Computed values

CuZnSe2 in Pmc21, on the lattice of CuZnS2 by AM05 => calculated E_g 0.0 eV
Ge3N4 in P31c, trigonal by PBE0 => calculated E_g 4.7 eV
HfZrS4 in P-3m1, trigonal, pressurized to 4 GPa by GW (G0W0 from PBE) => calculated E_g 1.1 eV
TeSe11 in C2, +2.4% biaxial strain in the (001) plane, other dimensions held by HSE06@PBE => calculated E_g 1.0 eV